DFT (r2SCAN) run on La3Co4Si2B2Br in P4/mmm finished: weighted surface energy of the Wulff shape = 0.33 J/m², Wulff area ratio A_{hkl}/A_total for the dominant form = 81 %, flatness of the equilibrium crystal shape = 9.27, particle elongation (Gibbs–Wulff construction) = 1
the study of a defect in DD-RSH-CAM (with r2SCAN's lattice and size correction) run on Ge3O16SiZn8 in P2, hydrogen at an interstitial site finished: DD-RSH-CAM acceptor transition level of the defect relative to the valence band maximum = 4.84 eV, deepest defect level from the nearest band edge (DD-RSH-CAM) = 0.61 eV, EC − ED of interstitial hydrogen (DD-RSH-CAM) = 0.61 eV, DD-RSH-CAM defect formation energy of the +1 hydrogen interstitial at the valence band edge (relative to gaseous H2) = -2.47 eV